Relaxed structures from a DFT study of a vacancy of Zn next to a vacancy of Zn in ZnTe (F-43m)

They can include metastable forms and reference structures, such as a clean host or a free molecule. Learned potentials proposed many of the starting structures, and made any amorphous part.

A periodic cell (Te128Zn126, charge -4), relaxed in DD-r2SCAN (12.7% exact exchange):
254
Lattice="-12.2229 12.2229 12.2229 12.2229 -12.2229 12.2229 12.2229 12.2229 -12.2229" pbc="T T T"
Zn 12.227 9.182 -9.164
Zn 9.181 12.227 -9.164
Te 7.639 7.639 -7.624
Te 13.753 7.644 -7.643
Te 10.698 10.699 -7.638
Te 7.643 13.754 -7.643
Zn 6.105 6.106 -6.065
Zn 12.198 6.147 -6.087
Zn 18.325 6.116 -6.106
Zn 9.172 9.173 -6.065
Zn 6.146 12.199 -6.087
Zn 6.115 18.326 -6.107
Te 7.637 4.585 -4.568
Te 13.737 4.592 -4.577
Te 4.584 7.638 -4.568
Te 10.693 7.641 -4.568
Te 16.797 7.642 -4.58
Te 7.64 10.694 -4.568
Te 13.744 10.695 -4.581
Te 4.591 13.737 -4.577
Te 10.694 13.744 -4.581
Te 7.641 16.797 -4.581
Zn 18.323 3.064 -3.051
Zn 3.063 18.324 -3.051
Zn 6.032 3.144 -2.997
Zn 12.175 3.103 -3.013
Zn 3.144 6.033 -2.997
Zn 15.237 6.138 -3.033
Zn 12.134 9.246 -2.997
Zn 9.245 12.134 -2.997
Zn 3.102 12.176 -3.013
Zn 6.138 15.238 -3.033
Zn 9.017 6.261 -2.944
Zn 6.261 9.018 -2.944
Te 1.529 1.53 -1.529
Te 13.741 1.537 -1.526
Te 19.863 1.53 -1.53
Te 7.636 1.568 -1.524
Te 10.663 4.615 -1.527
Te 16.795 4.591 -1.526
Te 1.567 7.636 -1.524
Te 13.71 7.643 -1.524
Te 4.614 10.664 -1.527
Te 1.537 13.742 -1.526
Te 7.642 13.711 -1.524
Te 4.59 16.795 -1.526
Te 1.529 19.863 -1.53
Te 4.695 4.696 -1.425
Te 7.639 7.639 -1.374
Te 10.582 10.583 -1.425
Zn 3.132 3.133 -0.106
Zn 12.145 12.146 -0.106
Zn 12.212 0.018 0.014
Zn 18.335 0 0.002
Zn 6.114 0.054 -0.004
Zn 15.26 3.066 0.014
Zn 0.053 6.115 -0.004
Zn 18.322 6.116 0.004
Zn 15.224 9.164 -0.004
Zn 0.018 12.212 0.014
Zn 9.164 15.225 -0.004
Zn 3.066 15.261 0.014
Zn -0.001 18.336 0.002
Zn 6.115 18.323 0.004
Zn 9.113 3.16 0.071
Zn 12.118 6.165 0.071
Zn 3.159 9.114 0.071
Zn 6.164 12.119 0.071
Te 7.564 4.693 1.446
Te 4.692 7.564 1.446
Te 10.585 7.714 1.446
Te 7.714 10.586 1.446
Te 1.534 -1.519 1.525
Te 7.638 -1.514 1.526
Te 13.751 -1.528 1.528
Te 19.864 -1.528 1.53
Te -1.519 1.535 1.525
Te 10.692 1.54 1.526
Te 16.807 1.527 1.528
Te 4.593 1.567 1.522
Te 1.567 4.594 1.522
Te 13.738 4.586 1.526
Te -1.514 7.639 1.526
Te 16.792 7.64 1.526
Te 1.539 10.692 1.526
Te 13.711 10.685 1.522
Te 4.586 13.739 1.526
Te 10.685 13.711 1.522
Te -1.529 13.752 1.528
Te 1.527 16.807 1.528
Te 7.639 16.792 1.526
Te -1.529 19.865 1.531
Zn 9.186 6.092 2.928
Zn 6.092 9.187 2.928
Zn 3.085 0.039 3.028
Zn 0.038 3.085 3.028
Zn 6.221 3.137 2.985
Zn 3.136 6.222 2.985
Zn 12.141 9.057 2.985
Zn 9.056 12.142 2.985
Zn 18.341 -3.063 3.075
Zn 6.116 -3.042 3.052
Zn 9.177 0.021 3.057
Zn 15.286 -0.008 3.068
Zn 12.215 3.063 3.064
Zn 18.34 3.055 3.058
Zn -3.042 6.117 3.052
Zn 15.257 6.101 3.057
Zn 0.02 9.177 3.057
Zn 3.062 12.216 3.065
Zn -0.009 15.287 3.068
Zn 6.101 15.258 3.057
Zn -3.064 18.342 3.075
Zn 3.054 18.341 3.058
Te 7.639 7.639 4.531
Te 7.639 -4.584 4.583
Te 4.584 -1.52 4.579
Te 10.699 -1.53 4.586
Te 16.809 -1.531 4.591
Te 1.537 1.538 4.574
Te 7.642 1.529 4.586
Te 13.756 1.522 4.589
Te -1.521 4.585 4.579
Te 4.593 4.594 4.55
Te 10.692 4.586 4.583
Te 16.808 4.58 4.586
Te -4.584 7.639 4.583
Te 1.528 7.643 4.586
Te 13.749 7.636 4.586
Te -1.531 10.699 4.586
Te 4.585 10.693 4.583
Te 10.684 10.685 4.55
Te 7.636 13.75 4.586
Te 1.522 13.757 4.589
Te -1.532 16.81 4.591
Te 4.579 16.809 4.586
Zn 6.131 6.132 6.046
Zn 9.147 9.147 6.046
Zn 9.175 -3.06 6.116
Zn 15.302 -3.091 6.136
Zn 3.047 -3.037 6.115
Zn 0.012 0.013 6.113
Zn 6.123 0.01 6.103
Zn 12.24 -0.013 6.125
Zn -3.037 3.048 6.115
Zn 15.291 3.039 6.125
Zn 3.086 3.087 6.075
Zn 9.183 3.058 6.096
Zn 0.009 6.123 6.103
Zn 12.22 6.096 6.096
Zn -3.061 9.176 6.116
Zn 3.057 9.183 6.096
Zn 15.268 9.155 6.103
Zn -0.014 12.24 6.125
Zn 6.095 12.221 6.096
Zn 12.192 12.192 6.075
Zn -3.091 15.303 6.136
Zn 3.038 15.292 6.125
Zn 9.155 15.269 6.103
Te 7.638 -7.635 7.643
Te 13.757 -7.639 7.642
Te 10.704 -4.586 7.642
Te 7.64 -1.532 7.643
Te 13.764 -1.536 7.646
Te 4.585 1.533 7.63
Te 10.7 1.522 7.645
Te 1.533 4.586 7.63
Te 7.639 4.588 7.624
Te 13.757 4.578 7.645
Te -7.635 7.639 7.643
Te -1.533 7.64 7.643
Te 4.587 7.639 7.624
Te 10.69 7.64 7.624
Te -4.586 10.704 7.642
Te 1.521 10.701 7.645
Te 7.639 10.691 7.624
Te 13.745 10.693 7.631
Te 10.692 13.745 7.631
Te -7.639 13.757 7.642
Te -1.536 13.764 7.646
Te 4.577 13.757 7.645
Zn 6.118 3.062 9.149
Zn 3.062 6.119 9.149
Zn 9.168 6.11 9.146
Zn 6.109 9.169 9.147
Zn 12.216 9.16 9.149
Zn 9.159 12.216 9.149
Zn 9.176 -6.114 9.172
Zn 6.101 -3.053 9.172
Zn 12.263 -3.082 9.19
Zn 3.044 0.008 9.154
Zn 9.177 -0.008 9.172
Zn 0.007 3.044 9.154
Zn 12.235 3.043 9.175
Zn -3.054 6.102 9.171
Zn -6.114 9.177 9.172
Zn -0.009 9.178 9.172
Zn 3.043 12.236 9.175
Zn -3.083 12.264 9.19
Te 10.708 -7.636 10.695
Te 7.639 -4.583 10.697
Te 4.569 -1.531 10.695
Te 10.706 -1.535 10.697
Te 1.525 1.526 10.694
Te 7.638 1.526 10.693
Te -1.531 4.57 10.695
Te 4.585 4.585 10.69
Te 10.695 4.584 10.692
Te -4.584 7.639 10.697
Te 1.526 7.638 10.693
Te 7.639 7.639 10.688
Te -7.637 10.709 10.695
Te -1.535 10.706 10.697
Te 4.583 10.695 10.692
Te 10.693 10.693 10.69
Zn 9.179 -9.162 12.216
Zn 9.178 -3.06 12.227
Zn 6.099 -0.005 12.216
Zn 3.047 3.048 12.209
Zn 9.165 3.056 12.224
Zn -0.006 6.099 12.216
Zn 6.111 6.112 12.219
Zn -9.163 9.179 12.216
Zn -3.061 9.179 12.227
Zn 3.055 9.166 12.224
Zn 9.166 9.167 12.219
Te 7.642 -7.635 13.747
Te 7.636 -1.532 13.747
Te 4.574 1.521 13.748
Te 1.521 4.575 13.748
Te -7.636 7.643 13.747
Te -1.532 7.636 13.747
Te 7.636 4.584 13.753
Te 4.583 7.637 13.753
Zn 6.097 -3.061 15.275
Zn 3.017 -0.029 15.251
Zn 9.16 0.001 15.281
Zn -0.03 3.017 15.251
Zn 6.096 3.052 15.282
Zn -3.062 6.098 15.275
Zn 3.051 6.097 15.282
Zn 0 9.161 15.281
Te 4.575 -1.529 16.801
Te 1.518 1.518 16.797
Te 7.634 1.525 16.803
Te -1.529 4.576 16.802
Te 4.579 4.58 16.808
Te 1.524 7.635 16.803
Zn 6.092 0.008 18.337
Zn 3.042 3.043 18.336
Zn 0.008 6.093 18.338
Zn 3.048 0.012 21.377
Zn 0.011 3.048 21.377
Zn 0.008 0.008 24.432

A periodic cell (Te128Zn126, charge -2), relaxed in r2SCAN:
254
Lattice="-12.2286 12.2286 12.2286 12.2286 -12.2286 12.2286 12.2286 12.2286 -12.2286" pbc="T T T"
Zn 12.23 9.166 -9.165
Te 13.762 7.647 -7.639
Te 10.691 10.699 -7.641
Zn 6.108 6.12 -6.107
Zn 12.236 6.123 -6.094
Zn 9.158 9.18 -6.101
Zn 15.289 9.161 -6.101
Zn 6.1 12.224 -6.101
Zn 12.223 12.221 -6.109
Zn 9.145 15.261 -6.11
Te 7.64 4.589 -4.586
Te 13.761 4.605 -4.582
Te 4.58 7.649 -4.572
Te 10.694 7.659 -4.578
Te 7.628 10.702 -4.567
Te 13.753 10.698 -4.576
Te 4.581 13.754 -4.563
Te 10.697 13.753 -4.581
Zn 12.244 3.077 -3.062
Zn 9.174 6.12 -3.055
Zn 3.065 18.363 -3.057
Zn 3.049 6.129 -3.033
Zn 15.276 6.114 -3.049
Zn 6.092 9.183 -3.02
Zn 12.214 9.182 -3.035
Zn 3.079 12.184 -3.031
Zn 9.161 12.239 -3.04
Zn 6.12 15.296 -3.037
Te 4.578 4.543 -1.557
Te 10.699 4.592 -1.523
Te 16.819 4.583 -1.543
Te 7.645 7.638 -1.526
Te 1.552 7.678 -1.466
Te 13.75 7.654 -1.514
Te 4.59 10.697 -1.465
Te 10.681 10.704 -1.509
Te 1.606 13.814 -1.525
Te 7.648 13.771 -1.523
Te 4.594 16.848 -1.537
Zn 6.172 6.013 -0.055
Zn 3.047 3.025 -0.016
Zn 9.195 3.04 -0.001
Zn 21.372 3.032 -0.035
Zn 15.28 3.065 -0.023
Zn 12.21 6.13 0.014
Zn 18.337 6.1 -0.012
Zn 9.124 9.203 0.041
Zn 15.274 9.177 0.017
Zn 12.207 12.236 0.024
Zn 0.018 18.347 0.019
Zn 3.136 9.121 0.13
Zn 6.07 12.342 0.075
Zn 3.188 15.309 0.106
Te 4.586 1.515 1.527
Te 10.717 1.515 1.531
Te 16.817 1.539 1.515
Te 22.91 1.512 1.513
Te 1.513 4.545 1.514
Te 7.673 4.549 1.54
Te 13.751 4.591 1.527
Te 4.64 7.464 1.491
Te 16.815 7.638 1.528
Te 10.68 7.659 1.539
Te 7.597 10.721 1.548
Te 13.747 10.705 1.543
Te 10.681 13.757 1.536
Te 1.537 16.831 1.538
Te 1.521 22.927 1.521
Te -1.467 7.678 1.553
Te 4.53 13.728 1.616
Te -1.525 13.814 1.607
Te 2.026 10.622 2.027
Zn 18.336 -3.047 3.047
Zn 15.288 0.019 3.045
Zn 21.386 -0.013 3.048
Zn -0.017 3.025 3.048
Zn 18.345 3.063 3.045
Zn -3.034 6.129 3.05
Zn 5.976 9.167 2.998
Zn 6.149 15.206 3.044
Zn 3.056 -0.015 3.057
Zn 9.182 -0.007 3.056
Zn 6.122 3.036 3.059
Zn 12.214 3.078 3.059
Zn 3.057 6.039 3.058
Zn 15.277 6.116 3.06
Zn 9.118 6.169 3.075
Zn 0.129 9.121 3.137
Zn 12.193 9.197 3.083
Zn -3.031 12.183 3.08
Zn 9.08 12.315 3.121
Zn 3.088 18.317 3.089
Zn -3.057 18.363 3.065
Zn 0.105 15.309 3.189
Te 4.039 10.689 4.04
Te 1.615 13.728 4.531
Te 7.649 -4.589 4.596
Te 19.856 -4.571 4.59
Te 4.591 -1.534 4.592
Te 10.711 -1.533 4.59
Te 16.803 -1.523 4.584
Te 1.526 1.515 4.587
Te 7.655 1.515 4.595
Te 13.753 1.543 4.586
Te 19.852 1.513 4.583
Te -1.558 4.543 4.579
Te 4.601 4.549 4.602
Te 10.675 4.611 4.581
Te 16.816 4.587 4.587
Te 1.49 7.464 4.641
Te -4.573 7.649 4.581
Te 13.749 7.649 4.581
Te 7.582 7.718 4.576
Te -1.466 10.697 4.591
Te 10.66 10.712 4.585
Te -4.564 13.754 4.582
Te -1.538 16.848 4.595
Te 4.588 16.782 4.589
Te 7.504 13.666 4.651
Zn 2.997 9.167 5.977
Zn 9.072 15.211 6.009
Zn 9.181 -3.07 6.117
Zn 15.285 -3.063 6.11
Zn 6.122 -0.01 6.122
Zn 12.229 0.009 6.112
Zn 3.059 3.036 6.123
Zn 9.166 3.074 6.12
Zn 15.291 3.055 6.125
Zn -6.108 6.12 6.109
Zn 12.213 6.13 6.115
Zn 6.099 6.156 6.1
Zn -3.021 9.183 6.093
Zn -6.102 12.224 6.101
Zn 12.181 12.235 6.108
Zn 0.074 12.342 6.071
Zn 3.043 15.206 6.15
Zn -3.038 15.296 6.121
Zn 6.1 18.299 6.101
Zn -0.056 6.013 6.172
Zn 9.099 9.251 6.192
Te 7.504 10.803 7.505
Te 4.651 13.666 7.505
Te 13.761 -1.524 7.642
Te -4.587 4.589 7.641
Te 7.634 4.607 7.635
Te 13.762 4.603 7.636
Te -1.527 7.638 7.646
Te 4.575 7.718 7.583
Te 10.681 7.651 7.629
Te -4.567 10.702 7.629
Te 1.547 10.721 7.598
Te 13.74 10.703 7.629
Te -1.524 13.771 7.649
Te 10.655 13.761 7.625
Te 7.632 16.788 7.633
Te 13.751 -7.635 7.66
Te 4.595 -4.589 7.65
Te 10.709 -4.588 7.664
Te 7.657 -1.535 7.658
Te 4.594 1.515 7.656
Te 10.708 1.541 7.652
Te 1.539 4.549 7.674
Zn 9.148 -6.151 9.149
Zn 3.074 6.169 9.119
Zn 0.04 9.203 9.124
Zn 6.191 9.251 9.1
Zn 9.073 12.158 9.074
Zn 3.121 12.315 9.081
Zn 6.008 15.211 9.073
Zn -6.111 15.261 9.146
Zn 6.116 -3.07 9.182
Zn 12.269 -3.072 9.172
Zn 3.055 -0.007 9.183
Zn 9.173 0.009 9.174
Zn -0.002 3.04 9.196
Zn 6.119 3.074 9.167
Zn 12.248 3.079 9.174
Zn -3.056 6.12 9.175
Zn 9.173 6.128 9.174
Zn -6.102 9.18 9.158
Zn 12.206 9.174 9.165
Zn -3.041 12.239 9.162
Te 10.698 -7.646 10.699
Te 7.663 -4.588 10.71
Te 4.589 -1.533 10.712
Te 10.723 -1.541 10.724
Te 1.53 1.515 10.718
Te 7.651 1.541 10.709
Te -1.524 4.592 10.7
Te 4.581 4.611 10.676
Te 10.706 4.592 10.707
Te -4.579 7.659 10.695
Te 1.538 7.659 10.681
Te 7.628 7.651 10.682
Te 13.751 7.655 10.694
Te -7.642 10.699 10.691
Te -1.51 10.704 10.682
Te 4.584 10.712 10.661
Te 10.667 10.709 10.668
Te -4.582 13.753 10.698
Te 1.535 13.757 10.682
Te 7.624 13.761 10.656
Zn 11.983 0.349 11.983
Zn 12.226 -6.124 12.226
Zn 6.112 0.009 12.23
Zn -3.063 3.077 12.245
Zn 3.058 3.078 12.215
Zn 9.173 3.079 12.249
Zn -6.095 6.123 12.237
Zn 0.013 6.13 12.211
Zn 6.115 6.13 12.214
Zn -9.166 9.166 12.231
Zn -3.035 9.182 12.214
Zn 3.083 9.197 12.194
Zn 9.164 9.174 12.206
Zn -6.109 12.221 12.223
Zn 0.023 12.236 12.208
Zn 6.108 12.235 12.182
Zn 12.204 12.207 12.205
Zn 9.171 -3.072 12.27
Te 4.58 7.649 13.75
Te 1.543 10.705 13.748
Te 7.628 10.703 13.74
Te 7.659 -7.635 13.752
Te 7.641 -1.524 13.762
Te 4.585 1.543 13.754
Te -4.583 4.605 13.762
Te 1.526 4.591 13.752
Te 7.635 4.603 13.762
Te -7.64 7.647 13.763
Te -1.515 7.654 13.751
Te 10.693 7.655 13.752
Te -4.576 10.698 13.754
Zn 6.11 -3.063 15.286
Zn 3.044 0.019 15.288
Zn -0.024 3.065 15.28
Zn 6.124 3.055 15.292
Zn -3.05 6.114 15.277
Zn 3.059 6.116 15.278
Zn -6.102 9.161 15.29
Zn 0.017 9.177 15.275
Te 4.584 -1.523 16.803
Te 1.514 1.539 16.818
Te -1.543 4.583 16.82
Te 4.586 4.587 16.817
Te 1.527 7.638 16.816
Zn 3.046 -3.047 18.337
Zn 3.044 3.063 18.346
Zn -0.013 6.1 18.338
Te 4.589 -4.571 19.857
Te 4.582 1.513 19.853
Zn 3.047 -0.013 21.386
Zn -0.036 3.032 21.373
Te 1.512 1.512 22.911

A periodic cell (Te128Zn126, charge -3, net moment 1 μB), relaxed in r2SCAN:
254
Lattice="-12.2286 12.2286 12.2286 12.2286 -12.2286 12.2286 12.2286 12.2286 -12.2286" pbc="T T T"
Te 10.697 10.697 -7.645
Zn 6.11 6.118 -6.109
Zn 12.229 6.105 -6.1
Zn 9.163 9.176 -6.106
Zn 15.283 9.154 -6.112
Zn 6.11 12.233 -6.105
Zn 12.227 12.226 -6.115
Te 7.64 4.588 -4.582
Te 13.757 4.59 -4.586
Te 4.582 7.644 -4.579
Te 10.692 7.65 -4.58
Te 16.816 7.632 -4.589
Te 7.635 10.702 -4.576
Te 13.755 10.697 -4.584
Te 4.585 13.756 -4.572
Zn 6.109 3.06 -3.055
Zn 12.235 3.069 -3.064
Zn 15.271 6.105 -3.059
Zn 9.161 6.125 -3.045
Zn 6.089 9.191 -3.026
Zn 12.216 9.178 -3.045
Zn 3.061 12.224 -3.012
Zn 9.161 12.241 -3.043
Zn 6.121 15.289 -3.038
Zn 3.066 18.335 -3.045
Te 7.641 1.528 -1.528
Te 4.581 4.586 -1.526
Te 10.694 4.591 -1.523
Te 16.812 4.586 -1.536
Te 1.529 7.641 -1.523
Te 13.751 7.65 -1.522
Te 7.636 7.65 -1.518
Te 4.585 10.704 -1.492
Te 10.689 10.703 -1.518
Te 1.549 13.751 -1.484
Te 7.642 13.758 -1.519
Te 4.587 16.815 -1.521
Te 1.525 19.866 -1.525
Zn 12.238 0.012 -0.014
Zn 21.371 3.029 -0.04
Zn 3.043 3.056 -0.005
Zn 9.167 3.063 0.004
Zn 15.278 3.06 -0.019
Zn 6.098 6.131 0.018
Zn 12.215 6.125 0.01
Zn 18.333 6.106 -0.012
Zn 9.132 9.204 0.038
Zn 15.276 9.176 0.008
Zn 12.214 12.24 0.01
Zn 0.029 18.311 0.03
Zn 3.061 21.385 0.005
Zn 2.983 9.221 0.06
Zn 0.107 12.153 0.108
Zn 6.061 12.31 0.084
Zn 3.163 15.221 0.085
Te 4.581 1.527 1.527
Te 10.699 1.528 1.53
Te 16.814 1.527 1.515
Te 22.919 1.526 1.516
Te 1.525 4.588 1.526
Te 7.639 4.586 1.532
Te 13.753 4.588 1.53
Te 19.87 4.578 1.518
Te -1.524 7.641 1.53
Te 4.581 7.656 1.53
Te 10.689 7.65 1.535
Te 13.747 10.701 1.536
Te -1.485 13.751 1.55
Te 10.69 13.758 1.529
Te 1.541 16.783 1.542
Te -1.526 19.866 1.526
Te 4.583 19.86 1.533
Te 1.518 22.926 1.519
Te 7.619 10.712 1.552
Te 4.52 13.674 1.641
Te 1.674 10.769 1.675
Zn 15.289 0.005 3.048
Zn 21.394 -0.006 3.047
Zn -0.006 3.056 3.044
Zn 18.337 3.054 3.045
Zn 0.06 9.221 2.983
Zn 6.139 15.179 3.032
Zn 3.052 -0.009 3.053
Zn 9.172 -0.002 3.058
Zn 6.109 3.061 3.062
Zn 12.226 3.06 3.061
Zn 3.055 6.139 3.056
Zn 9.152 6.132 3.073
Zn 15.279 6.118 3.061
Zn 6.034 9.225 3.137
Zn 12.197 9.19 3.082
Zn -3.013 12.223 3.062
Zn 9.087 12.31 3.11
Zn -3.046 18.335 3.067
Zn 3.077 18.286 3.079
Zn 0.004 21.385 3.062
Zn 0.084 15.221 3.164
Te 1.64 13.674 4.521
Te 13.758 -4.584 4.587
Te 19.869 -4.584 4.585
Te 4.585 -1.534 4.586
Te 10.702 -1.531 4.588
Te 16.814 -1.526 4.586
Te 1.526 1.527 4.582
Te 7.644 1.527 4.59
Te 13.758 1.528 4.589
Te 19.869 1.527 4.583
Te -1.527 4.586 4.582
Te 4.585 4.589 4.586
Te 10.696 4.586 4.59
Te 16.814 4.584 4.586
Te -4.58 7.644 4.583
Te 13.75 7.644 4.589
Te 1.53 7.656 4.581
Te 7.64 7.656 4.59
Te -1.493 10.704 4.586
Te 10.663 10.704 4.586
Te 4.583 10.814 4.584
Te -4.573 13.756 4.585
Te -1.522 16.815 4.588
Te 4.585 16.763 4.586
Te 1.532 19.86 4.584
Te 7.529 13.674 4.65
Zn 3.136 9.225 6.035
Zn 9.086 15.22 6.008
Zn 9.166 -3.072 6.11
Zn 15.282 -3.054 6.121
Zn 6.118 -0.009 6.119
Zn 12.233 -0.006 6.125
Zn -3.056 3.06 6.11
Zn 3.061 3.061 6.11
Zn 9.176 3.056 6.128
Zn 15.29 3.054 6.127
Zn -6.11 6.118 6.111
Zn 0.017 6.131 6.099
Zn 6.115 6.139 6.116
Zn 12.225 6.113 6.13
Zn -3.027 9.19 6.089
Zn 15.278 9.175 6.117
Zn -6.106 12.233 6.11
Zn 12.183 12.223 6.11
Zn 0.083 12.31 6.062
Zn 3.031 15.179 6.14
Zn -3.039 15.289 6.122
Zn 6.092 18.286 6.093
Zn 9.111 9.221 6.189
Te 7.497 10.769 7.498
Te 4.649 13.674 7.53
Te 10.695 -4.591 7.646
Te -1.529 1.528 7.642
Te 4.589 1.527 7.645
Te -4.583 4.588 7.641
Te 1.531 4.586 7.64
Te 7.645 4.588 7.646
Te 10.694 7.641 7.642
Te -1.519 7.65 7.636
Te 4.589 7.656 7.641
Te -4.577 10.701 7.636
Te 1.551 10.712 7.62
Te 13.744 10.7 7.64
Te -1.521 13.758 7.643
Te 10.655 13.751 7.622
Te 7.629 16.783 7.63
Te 7.652 -1.531 7.653
Te 13.76 -1.528 7.656
Te 10.708 1.526 7.656
Te 13.757 4.578 7.654
Zn 9.141 -6.146 9.142
Zn 0.037 9.204 9.133
Zn 6.188 9.221 9.111
Zn 9.063 12.153 9.064
Zn 3.109 12.31 9.088
Zn 6.007 15.22 9.087
Zn 15.27 -6.116 9.174
Zn 6.109 -3.072 9.167
Zn 12.222 -3.064 9.185
Zn 3.057 -0.002 9.173
Zn 9.195 -0.015 9.196
Zn 12.256 3.029 9.212
Zn 0.003 3.063 9.168
Zn 6.127 3.056 9.177
Zn -3.045 6.125 9.162
Zn 3.072 6.132 9.153
Zn 9.184 6.112 9.185
Zn -6.107 9.176 9.163
Zn 12.215 9.165 9.178
Zn -3.044 12.24 9.162
Te 10.688 -7.653 10.689
Te 7.645 -4.591 10.696
Te 4.587 -1.531 10.703
Te 10.733 -1.521 10.734
Te 1.529 1.528 10.7
Te 7.655 1.526 10.709
Te -1.524 4.591 10.695
Te 4.589 4.587 10.697
Te 10.71 4.576 10.711
Te -4.581 7.65 10.693
Te 7.641 7.641 10.695
Te 1.534 7.65 10.69
Te -7.646 10.697 10.698
Te -1.519 10.703 10.69
Te 4.585 10.704 10.664
Te 10.666 10.707 10.667
Te 1.528 13.758 10.691
Te 7.621 13.751 10.656
Zn 12.215 -6.117 12.215
Zn 9.184 -3.064 12.222
Zn 6.123 -0.006 12.234
Zn -3.065 3.069 12.236
Zn 3.06 3.061 12.227
Zn -6.101 6.105 12.231
Zn 0.009 6.125 12.216
Zn 6.129 6.113 12.226
Zn -3.046 9.178 12.217
Zn 3.081 9.191 12.198
Zn 9.177 9.165 12.216
Zn -6.116 12.226 12.227
Zn 6.109 12.224 12.184
Zn 12.203 12.213 12.204
Zn 9.211 3.029 12.257
Te 1.535 10.702 13.748
Te 7.639 10.7 13.745
Te 4.585 -4.585 13.759
Te 7.655 -1.528 13.761
Te 4.587 1.528 13.759
Te -4.587 4.59 13.758
Te 1.53 4.588 13.754
Te 7.653 4.578 13.758
Te -1.523 7.65 13.752
Te 4.588 7.644 13.751
Te -4.585 10.697 13.756
Zn 9.173 -6.116 15.271
Zn 6.12 -3.054 15.283
Zn 3.047 0.005 15.29
Zn -0.02 3.061 15.279
Zn 6.126 3.054 15.291
Zn -3.06 6.105 15.272
Zn 3.06 6.118 15.281
Zn -6.114 9.154 15.284
Zn 0.007 9.176 15.278
Zn 6.117 9.175 15.279
Te 4.585 -1.527 16.814
Te 1.514 1.527 16.815
Te -1.537 4.586 16.813
Te 4.585 4.584 16.815
Te -4.591 7.632 16.817
Zn 3.044 3.054 18.338
Zn -0.013 6.106 18.334
Te 4.584 -4.584 19.87
Te 4.582 1.527 19.87
Te 1.517 4.578 19.871
Zn 3.047 -0.006 21.395
Zn -0.041 3.029 21.372
Te 1.515 1.526 22.92
